Computed values

| compound | symmetry | system | method | remark | result |
|---|---|---|---|---|---|
| ZrPtGa | P-62m | - | LAK | not checked against measurements; the lattice has imaginary phonons at 295 K in one or more functionals | product ρλ of resistivity and mean free path (constant mean free path, along a) 486 ×10⁻¹⁶ Ω m²; product ρλ of resistivity and mean free path (constant mean free path, along c) 9.65 ×10⁻¹⁶ Ω m²; product ρλ of resistivity and mean free path (constant mean free path, averaged over directions) 27.8 ×10⁻¹⁶ Ω m² |
| MoB | I41/amd | - | RPBE | not checked against measurements | product ρλ of resistivity and mean free path (constant mean free path, along a) 9.37 ×10⁻¹⁶ Ω m²; product ρλ of resistivity and mean free path (constant mean free path, along c) 14.0 ×10⁻¹⁶ Ω m²; product ρλ of resistivity and mean free path (constant mean free path, averaged over directions) 10.5 ×10⁻¹⁶ Ω m² |
| VP2 | C2/m | r2SCAN structure, axes b < c < a | LAK | - | product ρλ of resistivity and mean free path (constant mean free path, from the conductivity's mean over directions) 104 ×10⁻¹⁶ Ω m² |